{"compound": "InGaZnO4 in the amorphous state", "system": "O atom (neighbours Ga at 1.95 Å (which has 3 O), Ga at 1.96 Å (5 O), In at 2.06 Å (4 O); 2.37 Å from the defect) at an O vacancy (charge 0; the missing O was bonded to 2 In, 1 Ga and 1 Zn; nearest metals Ga at 1.4 Å, In at 2.0 Å, Zn at 2.5 Å, In at 2.7 Å and Zn at 3.2 Å)", "method": "r2SCAN with a full core hole", "remark": "such values missed their lab check; a learned potential made the glass", "O K-edge absorption onset shift relative to the same atom without the defect [eV]": -0.99, "O K-edge XAS centroid shift vs. the same atom in the defect-free structure [eV]": 0.14}
{"compound": "amorphous In-Ga-Zn oxide (In:Ga:Zn = 2:1:1)", "system": "O atom (of a hydroxyl; neighbours In at 2.20 Å (which has 5 O), In at 2.27 Å (6 O), In at 2.42 Å (6 O); H at 0.970 Å; 0.97 Å from the defect) at interstitial H (charge +1; as a hydroxyl; nearest metals In at 2.6 Å, In at 2.7 Å, In at 2.7 Å, Zn at 2.8 Å and Ga at 3.2 Å)", "method": "r2SCAN with half a core hole", "remark": "such values missed their lab check; a learned potential made the glass", "O K-edge absorption onset shift relative to the same atom without the defect [eV]": 2.34, "O K-edge XAS centroid shift vs. the same atom in the defect-free structure [eV]": 1.35}
{"compound": "amorphous In-Zn oxide (In:Zn = 1:3)", "system": "O atom (neighbours In at 2.05 Å (which has 4 O), Zn at 2.12 Å (4 O), Zn at 2.14 Å (5 O), Zn at 2.19 Å (5 O); 2.74 Å from the defect) at an O vacancy (charge 0; the missing O was bonded to 1 In and 3 Zn; nearest metals In at 1.7 Å, Zn at 1.8 Å, Zn at 1.9 Å, Zn at 2.3 Å and Zn at 3.4 Å)", "method": "r2SCAN with half a core hole", "remark": "such values missed their lab check; a learned potential made the glass", "O K-edge absorption onset shift relative to the same atom without the defect [eV]": -0.35, "O K-edge XAS centroid shift vs. the same atom in the defect-free structure [eV]": -0.27}
{"compound": "amorphous In-Ga oxide (In:Ga = 1:1)", "system": "O atom (neighbours Ga at 1.91 Å (which has 5 O), In at 2.09 Å (4 O), In at 2.13 Å (5 O); 3.06 Å from the defect) at an O vacancy (charge 0; the missing O was bonded to 2 In and 1 Ga; nearest metals In at 1.8 Å, In at 2.3 Å, Ga at 3.0 Å, Ga at 3.1 Å and Ga at 3.3 Å)", "method": "r2SCAN with a full core hole", "remark": "such values missed their lab check; a learned potential made the glass", "O K-edge absorption onset shift relative to the same atom without the defect [eV]": -0.60, "O K-edge XAS centroid shift vs. the same atom in the defect-free structure [eV]": 0.23}
{"compound": "amorphous phase of In-Ga-Zn-O with 1:3:2 cation stoichiometry", "system": "O atom (neighbours Ga at 1.85 Å (which has 4 O), Ga at 1.88 Å (4 O), In at 2.12 Å (5 O); 2.57 Å from the defect) at an O vacancy (charge 0; the missing O was bonded to 1 In, 1 Ga and 1 Zn; nearest metals Zn at 1.5 Å, Ga at 1.6 Å, In at 2.5 Å, Ga at 3.1 Å and Ga at 3.1 Å)", "method": "r2SCAN with a full core hole", "remark": "such values missed their lab check; a learned potential made the glass", "O K-edge absorption onset shift relative to the same atom without the defect [eV]": -0.39, "O K-edge XAS centroid shift vs. the same atom in the defect-free structure [eV]": -0.08}
{"compound": "amorphous phase of In-Ga-Zn-O with 5:1:6 cation stoichiometry", "system": "O atom (of a hydroxyl; neighbours In at 2.16 Å (which has 6 O), Zn at 2.16 Å (5 O), Zn at 2.18 Å (5 O); H at 0.966 Å; 0.97 Å from the defect) at interstitial H (charge +1; as a hydroxyl; nearest metals Zn at 2.6 Å, Zn at 2.6 Å, In at 2.6 Å, Zn at 2.8 Å and Zn at 2.8 Å)", "method": "r2SCAN with half a core hole", "remark": "such values missed their lab check; a learned potential made the glass; includes a lasting rearrangement of the glass", "O K-edge absorption onset shift relative to the same atom without the defect [eV]": 1.84, "O K-edge XAS centroid shift vs. the same atom in the defect-free structure [eV]": 1.33}
{"compound": "amorphous phase of In-Ga-Zn-O with 3:1:1 cation stoichiometry", "system": "O atom (of a hydroxyl; neighbours In at 2.14 Å (which has 6 O), In at 2.34 Å (6 O), In at 2.43 Å (5 O); H at 0.969 Å; 0.97 Å from the defect) at interstitial H (charge +1; as a hydroxyl; nearest metals In at 2.5 Å, In at 2.8 Å, In at 2.9 Å, In at 3.1 Å and In at 3.1 Å)", "method": "LAK with a full core hole on r2SCAN geometries", "remark": "such values missed their lab check; a learned potential made the glass", "O K-edge absorption onset shift relative to the same atom without the defect [eV]": 2.43, "O K-edge XAS centroid shift vs. the same atom in the defect-free structure [eV]": 0.94}
{"compound": "amorphous In-Ga-Zn oxide (In:Ga:Zn = 1:2:1)", "system": "O atom (neighbours Ga at 1.83 Å (which has 4 O), Ga at 1.85 Å (4 O), Zn at 1.99 Å (4 O); 3.11 Å from the defect) at an O vacancy (charge +2; the missing O was bonded to 3 Ga; nearest metals Ga at 2.5 Å, Ga at 2.6 Å, Ga at 2.8 Å, Zn at 3.5 Å and Ga at 3.6 Å)", "method": "LAK with a full core hole on r2SCAN geometries", "remark": "such values missed their lab check; a learned potential made the glass; includes a lasting rearrangement of the glass", "O K-edge absorption onset shift relative to the same atom without the defect [eV]": -0.46, "O K-edge XAS centroid shift vs. the same atom in the defect-free structure [eV]": -0.24}
{"compound": "amorphous phase of In-Ga-Zn-O with 5:1:3 cation stoichiometry", "system": "O atom (of a hydroxyl; neighbours In at 2.21 Å (which has 6 O), In at 2.33 Å (6 O), In at 2.44 Å (5 O); H at 1.005 Å; 1.01 Å from the defect) at interstitial H (charge +1; as a hydroxyl; nearest metals In at 2.5 Å, In at 2.6 Å, In at 2.7 Å, In at 2.7 Å and In at 3.0 Å)", "method": "LAK with a full core hole on r2SCAN geometries", "remark": "such values missed their lab check; a learned potential made the glass", "O K-edge absorption onset shift relative to the same atom without the defect [eV]": 1.57, "O K-edge XAS centroid shift vs. the same atom in the defect-free structure [eV]": 1.31}
{"compound": "amorphous phase of In-Ga-Zn-O with 2:2:1 cation stoichiometry", "system": "O atom (of a hydroxyl; neighbours Ga at 1.89 Å (which has 4 O), In at 2.17 Å (6 O); H at 0.994 Å; 0.99 Å from the defect) at interstitial H (charge +1; as a hydroxyl; nearest metals Ga at 2.4 Å, In at 2.5 Å, Ga at 2.7 Å, Ga at 2.8 Å and In at 3.2 Å)", "method": "LAK with a full core hole on r2SCAN geometries", "remark": "such values missed their lab check; a learned potential made the glass", "O K-edge absorption onset shift relative to the same atom without the defect [eV]": 1.54, "O K-edge XAS centroid shift vs. the same atom in the defect-free structure [eV]": 1.02}
{"compound": "a-In-Ga-O (cation ratio In:Ga = 3:1)", "system": "O atom (neighbours Ga at 1.83 Å (which has 4 O), Ga at 1.87 Å (4 O), In at 2.27 Å (6 O); 2.13 Å from the defect) at an O vacancy (charge +2; the missing O was bonded to 1 In and 2 Ga; nearest metals Ga at 2.0 Å, Ga at 2.1 Å, In at 2.2 Å, Ga at 3.2 Å and In at 3.2 Å)", "method": "r2SCAN with half a core hole", "remark": "such values missed their lab check; a learned potential made the glass", "O K-edge absorption onset shift relative to the same atom without the defect [eV]": 0.21, "O K-edge XAS centroid shift vs. the same atom in the defect-free structure [eV]": 0.14}
{"compound": "amorphous phase of In-Ga-Zn-O with 2:1:2 cation stoichiometry", "system": "O atom (neighbours Ga at 1.87 Å (which has 5 O), Zn at 1.97 Å (4 O), In at 2.23 Å (5 O), In at 2.31 Å (6 O); 2.96 Å from the defect) at an O vacancy (charge 0; the missing O was bonded to 2 In and 2 Zn; nearest metals Zn at 1.6 Å, Zn at 1.7 Å, In at 1.9 Å, In at 2.6 Å and Ga at 3.4 Å)", "method": "LAK with a full core hole on r2SCAN geometries", "remark": "such values missed their lab check; a learned potential made the glass", "O K-edge absorption onset shift relative to the same atom without the defect [eV]": -0.28, "O K-edge XAS centroid shift vs. the same atom in the defect-free structure [eV]": 0.20}